Computed values

| Formula | Space group | System | Theory | Remark | Result |
|---|---|---|---|---|---|
| Ni(acac)2(g) + HCOOH(g) → Ni(HCOO)(acac)(g) + Hacac(g) | - | Hacac: acetylacetone (enol), acac: acetylacetonate | ωB97X-D3(BJ) | a ground state's spin is unsure | R_Ni–O (reacting bond in reactant 1) 1.93 angstrom; Mayer bond order of the first reactant's reacting nickel–oxygen bond 1.03; Hirshfeld charge of Ni in the first reactant 0.42 e |
| bare Cu(111) | - | N atom (bonded to 2 C and Zr, and to Cu of the surface; one of 2 alike) of intact adsorbed Zr(NMe2)4, coverage 0.67 per nm² | PBEsol ΔSCF on r2SCAN+rVV10 geometries | its lab check passed, but had no case like this | N 1s binding energy (referenced to the Fermi level, calibrated to one measured line) 398.35 eV |
| Si-N cleavage by F⁻(aq) + NH4⁺(aq) in SiH(OH)2-NHSiH3 (SiN cluster model) | - | 3 further explicit waters, etchant at 1 mol/L, its parts already together, associative path | ωB97M-V/SMD//B3LYP-D4 | this method missed its lab check | electronic energy ΔE of the prereaction complex referenced to the free reactants -53.8 kJ mol⁻¹; electronic energy of transition state 1 (silicon–fluorine bond formation) referenced to the infinitely separated reactants -35.8 kJ mol⁻¹; relative electronic energy of the first intermediate (adduct, separated reactants = 0) -50.0 kJ mol⁻¹; TS2 electronic energy (H transfer, vs. free reactants) -8.8 kJ mol⁻¹; relative electronic energy of the second intermediate (adduct, separated reactants set to zero) -51.1 kJ mol⁻¹; ΔEel(TS3, Si–N cleavage + H transfer) vs. separated reactants -38.7 kJ mol⁻¹ |
| GaAs | - | substitutional vanadium on the Ga site, charge -1, spin 3/2, about C3v symmetry, nucleus: V with 4 As at 2.50 to 2.51 Å, part of the defect and with the most spin | HSE06 | not checked against measurements | ⁵¹V nuclear quadrupole coupling constant (NQCC) 6.24 MHz; ηQ 0.00 |
| amorphous ternary oxide containing indium and zinc in a mole ratio of 1 to 1 | - | O atom (bonded to 4 In; 3.23 Å from the defect) at interstitial H (charge -1; as a hydroxyl; nearest metals Zn at 2.5 Å, In at 2.6 Å, In at 2.8 Å, Zn at 2.8 Å and In at 3.5 Å) | LAK on r2SCAN geometries | such values missed their lab check; a learned potential made the glass; it may ionize in a larger cell; metals trap two of the electrons, and in HSE06 such forms are almost never as stable as charge +1; includes a lasting rearrangement of the glass | C_Q (e²qQ/h) of ¹⁷O 2.65 MHz |
| clean monoclinic ZrO2(-111) slab | - | surface Zr atom (bonded to 6 O, and to O of the adsorbate; 1.3 Å below the adsorbate-free surface's top heavy atom; one of 3 alike) beside intact adsorbed Si(OEt)4, coverage 0.75 per nm² | r2SCAN ΔSCF on r2SCAN+rVV10 geometries | its lab check passed, but had no case like this; its calibration, in a metal, may not carry over; less sure for a transition metal in a compound | EB(Zr 3d5/2) (adsorbate-free surface E_vac = 0, calibrated to one experimental line) 186.90 eV |
| C2H4* → 2 CH2* on Al-terminated NiAl(100) | - | - | harmonic transition-state theory on RPBE//rev-vdW-DF2 | - | log10 of the forward rate constant in s⁻¹ at 200 °C -4.2; log10 of the forward rate constant in s⁻¹ at 300 °C -1.1; log10 of the forward rate constant in s⁻¹ at 400 °C 1.0; log10 kb (s⁻¹ per site, unit coverages) at 300 °C -4.7; log10 of the reaction probability per incident gas molecule at 300 °C -6.9 |
| ZnO(10-10) (wurtzite, clean surface) | - | Al atom (in C4H10AlO; bonded to O and C, and to 2 O of the surface) of the adsorbed product of the step AlMe2(OiPr) → AlMe(OiPr)* + Me*, coverage 0.75 per nm² | PBEsol ΔSCF on r2SCAN+rVV10 geometries | its lab check passed, but had no case like this; its calibration, in a metal, may not carry over; the product may have lower forms | EB(Al 2p3/2) (adsorbate-free surface E_vac = 0, calibrated to one experimental line) 78.78 eV |
| SiO2/Si0.5Ge0.5(001) interface with the Si0.5Ge0.5 strained to Si | - | Si dangling bond (backed by two Si and one Ge, a centre of the Pb family) near the interface, 0.9 Å into the Si0.5Ge0.5 from interface 1, total charge 0, reaction: Si-H + H′2 → Si-H′ + HH′ | RPBE | one path at one site in one model; the same calculation in HSE06 missed its lab check | ETS − EIS 2.39 eV |
| quartz (SiO2) | No. 154 | defect pair of substitutional S on the O site and substitutional Hf on the Si site, charge -1, spin 1/2, about C1 symmetry, nucleus: Hf with 3 O at 1.94 to 1.97 Å and 1 S at 2.42 Å, part of the defect and with the most spin | DD-PBE0 on HSE06 geometries | hardly checked against measurements for such a metal; this charge is never the stable one; the orbital term is left out, and may be large; the isotropic part lacks core polarization | ¹⁷⁷Hf Fermi contact hyperfine interaction 281 MHz; ¹⁷⁷Hf dipolar HFC A_dip (A∥ = A_iso + 2A_dip) 16.2 MHz |
| bare NiSi (010) substrate (Pnma axes, b < a, c) | - | C atom (bonded to H and 2 C, and to Si of the surface; one of 3 alike) of intact adsorbed aniline, coverage 0.89 per nm² | PBEsol ΔSCF on r2SCAN+rVV10 geometries | not checked against measurements; the thin slab distorts; the surface is metastable, as it has a lower form | core-level C 1s binding-energy shift (relative to C bonded to H and 2 C in gaseous aniline, a mean over 3 such atoms, after adding the adsorbate-free surface's work function) -0.43 eV |
| Pca2₁ ZrO2 with 6.25% Ca on cation sites, compensated by vacancies on 3.12% of O sites | - | clamped to the polar phase's (001) plane at -2% biaxial strain, in its own lowest orientation, one quasi-random Zr30Ca2O62 cell | r2SCAN+rVV10 | - | V/N_cation 33.74 Å³; (σxx + σyy)/2 with z along the plane normal, tensile positive -4.5 GPa |
| amorphous In-Ga-Zn oxide (In:Ga:Zn = 4:1:1) | - | O atom (bonded to 3 In and 1 Ga; 2.69 Å from the defect) at an O vacancy holding two H (charge 0; as two H on metals; the missing O was bonded to 3 In; nearest metals In at 2.1 Å, In at 2.2 Å, In at 2.2 Å, In at 3.0 Å and In at 3.4 Å) | HSE06 on r2SCAN geometries | such values missed their lab check; a learned potential made the glass | C_Q (e²qQ/h) of ¹⁷O -2.73 MHz |
| aqueous conversion of [Pb(C4H5O6)(H2O)4]⁺ (roughly square pyramidal, singlet, ligand bound by 1 carboxyl O, protonated at alcohol O ×2 and carboxyl O) to [Pb(C4H5O6)(H2O)3]⁺ (seesaw, singlet, ligand bound by 1 carboxyl O, protonated at alcohol O ×2 and carboxyl O) | - | balanced by liquid water; ligand, in any protonation state: L-tartrate | LC-ωPBE-D3(BJ)/SMD//B3LYP-D4 with no outer waters | not checked against measurements | ΔG° at 25 °C -1.4 kJ mol⁻¹ |
| amorphous Ga2O3 | - | O atom (bonded to 3 Ga at 1.86 to 1.90 Å) (the higher in coupling of 2 such), defect-free, quenched sample 8 | r2SCAN with semicore states | such values missed their lab check; a learned potential made the glass | C_Q (e²qQ/h) of ¹⁷O 6.00 MHz |
| the aqueous oxidation of the Ge-Si bond of Ge(SiH3)2(OH)-SiH3 (a cluster model of SiGe) by H2O2 | - | 3 further explicit waters, etchant at 1 mol/L, multistep oxidation | ωB97M-V/SMD//B3LYP-D4 | this method missed its lab check; the change with temperature is unreliable; ωB97M-V's barriers for Ge and SiGe are far above those from measured etch rates | activation free energy at 80 °C (largest rise from the reactants or any earlier minimum) 93.5 kJ mol⁻¹; common logarithm of the transition-state theory (TST) rate per bond per second in 1 molar etchant at 80 °C -1.0 |
| (OH + H)/Si(100)-(2×1) with one pair on every dimer and all pairs oriented alike along the row | - | those unreacted Si-H bonds that were held in place (3 per cell) around the step O-H* + O-HfCl3* → (O)2HfCl2* + HCl (earlier: HfCl4 binds at O-H and loses Cl as HCl), 1.2 nm² cell | finite-field PBEsol | not checked against measurements; the product may have lower forms; each bond is taken as a local mode | total stretching-mode intensity IIR after the reaction step (surface-normal field) 21 km/mol |
| amorphous ternary oxide containing indium and zinc in a mole ratio of 1 to 5 | - | O atom (of a hydroxyl; neighbours Zn at 1.97 Å (which has 4 O), Zn at 2.13 Å (4 O), In at 2.30 Å (5 O); H at 1.006 Å; 1.01 Å from the defect) at interstitial H (charge -1; as a hydroxyl; nearest metals Zn at 2.3 Å, Zn at 2.3 Å, Zn at 2.5 Å, Zn at 2.5 Å and In at 2.6 Å) | r²SCAN | such values missed their lab check; a learned potential made the glass; it may ionize in a larger cell; metals trap two of the electrons, and in HSE06 such forms are almost never as stable as charge +1 | C_Q (e²qQ/h) of ¹⁷O -3.47 MHz; asymmetry parameter η of the electric field gradient tensor 0.34 |
| Al2O3/Si(001) | - | Si atom (bonded to 1 H at 1.54 Å, 1 O at 1.70 Å and 2 Si at 2.31 to 2.35 Å; bonded to the added H; 0.7 Å into the Si from the interface) at interstitial H (charge -1; 0.9 Å into the Si from the interface) in a stack | PBEsol ΔSCF on HSE06 geometries | atoms' shifts narrowly missed their lab check; one small model of the interface; the frozen core made Si's shifts 12% too large in test molecules | Si 2p core-level shift relative to the same atom in the defect-free structure -1.21 eV; ΔEB^initial(Si 2p) vs. the same atom without the defect -1.11 eV; Si 2p ΔBE, final-state part (with defect minus without, same atom) -0.10 eV |
| amorphous multicomponent oxide with In, Ga and Zn cations in a mole ratio of 2:1:3 | - | O atom (bonded to 2 In and 2 Zn at 1.99 to 2.23 Å), defect-free, quenched sample 5 | LAK on r2SCAN geometries | such values missed their lab check; a learned potential made the glass | C_Q (e²qQ/h) of ¹⁷O 2.39 MHz |
| amorphous ternary oxide containing indium and zinc in a mole ratio of 1 to 3 | - | O atom (of a hydroxyl; neighbours Zn at 2.06 Å (which has 4 O), Zn at 2.07 Å (4 O), In at 2.18 Å (6 O); H at 0.979 Å; 0.98 Å from the defect) at interstitial H (charge +1; as a hydroxyl; nearest metals Zn at 2.3 Å, Zn at 2.5 Å, Zn at 2.5 Å, Zn at 2.5 Å and In at 2.6 Å), 1 eV broadening, energy scale calibrated to ZnO's measured peak | r2SCAN with a full core hole | not checked against measurements; a learned potential made the glass | σ_peak (O K-edge absorption, 1st of 2 peaks) 0.96 Mb; O K-edge absorption cross section at the 2nd of 2 peaks 1.32 Mb |
| solid Pb(C9H16NS2)2 (C9H16NS2 has SMILES CCN(C(=S)[S-])C1CCCCC1) | - | molecular crystal, space group P-1, 2 formula units per primitive cell | rev-vdW-DF2 | this method missed its lab check on differences between like compounds | Δ_subE_ZPE -1.6 kJ mol⁻¹ |
| pristine Rh(111) | - | ordered monolayer of the carboxylic acid C7H5F9O2 (R-COOH → RCOO* + ½ H2, R = 1H,1H,2H,2H-perfluorohexyl), 2.68 molecules per nm², 1 per cell | rev-vdW-DF2 | - | n(gauche) for the tail bonds 0 per cell; average number of molecule–surface bonds 2 per molecule; mean d(O_mol–Rh_surf) 2.08 angstrom |
| BaTiO3-based perovskite alloy with 4 Nd on the Ba sublattice and 4 Al on the Ti sublattice per 8 formula units | - | one quasi-random cell, stress-free, space group Cc, pseudocubic axes a ≤ b ≤ c | r2SCAN+rVV10 | this method missed its lab check | soft-mode frequency along the a axis 86 cm-1; wavenumber of the soft transverse optical phonon polarised along b 86 cm-1; frequency of the c-polarised soft phonon 68 cm-1; Δε_soft/ε_ion along a 0.11; fraction of the b-axis ionic permittivity due to the soft mode 0.11; Δε_soft/ε_ion along c 0.12 |
| Ge | - | Ga–vacancy pair, at the measured lattice, charge -2, spin 1/2, about Cs symmetry, nucleus: Ge with 4 Ge at 2.45 to 2.48 Å, 4.29 Å from the atom with the most spin, mean of 2 alike | HSE06 | probably depends on the cell's size; sensitive to the k-mesh | integrated spin magnetization in the atom's Voronoi volume 0.020 electrons; s-orbital spin population in the atom's PAW sphere 0.001 electrons; site-projected net spin of p character (PAW sphere) 0.011 electrons |
| neutral aqueous hydrolysis of Si(OH)F2–OSiH3 (a cluster mimicking SiO2) at the Si–O bond | - | no further explicit waters, etchant at 1 mol/L, associative path | ωB97M-V/SMD//B3LYP-D4 | this method missed its lab check | ΔGRC relative to isolated reactants (T = 25 °C) 2.7 kJ mol⁻¹; ΔG of TS1 for Si-O bond formation at 25 °C with respect to the separate reactants 30.3 kJ mol⁻¹; ΔG(INT) vs. separated reactants (adduct, 25 °C) 28.9 kJ mol⁻¹; Gibbs free energy of TS2 (Si–O bond cleavage with H transfer) relative to the separated reactants at 25 °C 120.7 kJ mol⁻¹; relative Gibbs energy of the post-reaction complex (25 °C, separated reactants as zero) 21.7 kJ mol⁻¹ |
| threefold-coordinated Si atom with one dangling bond and three O neighbours, near the interface between SiO2 and Si(110) | - | 4.3 Å into the amorphous SiO2 from interface 2, total charge 0, reaction: Si• + H2O → Si-OH + H | HISS | one path at one site in one model; an end point may not be fully relaxed; the climb out of an intermediate well exceeds this barrier; more than one step, with one saddle converged; not checked against measurements | energy of the transition state relative to the final state 0.89 eV |
| H transfer from adsorbed SiH2I2 to the Mo/Si-terminated tetragonal MoSi2(110) surface to give SiHI2* and H* | - | - | rev-vdW-DF2 | this method missed its lab check; it probably has a faster way to split | activation energy (Ea) relative to the adsorbed reactant state 0.55 eV; ETS relative to the gas-phase reactant -2.29 eV |
| AlN(10-10) surface with each top-layer Al capped by one NH2 and each top-layer N by one H | - | band of the antisymmetric N-H stretch of weakly hydrogen-bonded NH2 bonded to Hf (one mode per cell) at the reacting site before the step N-H* + N-Hf(NH2)3* → (N)2Hf(NH2)2* + NH3 (earlier: HfCl4 binds at N-H and loses Cl as HCl, then NH3 replaces the grafted group's Cl with NH2, releasing HCl (three times)), 0.9 nm² cell | r2SCAN+rVV10 | rough for a hydrogen-bonded group | Morse-estimated fundamental ν01 3376 cm-1 |
| wurtzite ZnS with Mg on 33.3% of the cation sites | - | stress-free, one quasi-random Zn32Mg16S48 cell | r2SCAN+rVV10 | - | Bader charge of Zn (average) 0.97 e; Bader charge of Mg (average) 1.67 e; Bader charge of S (average) -1.21 e |
| bare Mo(110) surface | - | band of the wag of H bonded to Mo and Si (2 modes per cell) at the reacting site after the step SiH2Cl2 → SiH2Cl* + Cl*, 1.1 nm² cell | rev-vdW-DF2 | not checked against measurements; the product may have lower forms | IR intensity per cell with the field normal to the surface 0.4 km/mol |
| aminated (001) surface of monoclinic HfO2 with 3.8 bridging NH2 and 3.8 bridging OH groups per nm² | - | surface Hf atom (bonded to 5 O and N, and to O of the adsorbate; 1.3 Å below the adsorbate-free surface's top heavy atom) beside reacted W(CO)6 (turned into C6H2NO6W (with NH2 from the slab, on Hf)), coverage 0.95 per nm² | HSE06 ΔSCF on r2SCAN+rVV10 geometries | its lab check passed, but had no case like this; the surface is metastable, as it has a lower form; other products may be lower; less sure for a transition metal in a compound | hafnium 4f7/2 core-electron binding energy shift (ΔCEBE) from the same level in the substrate -0.15 eV |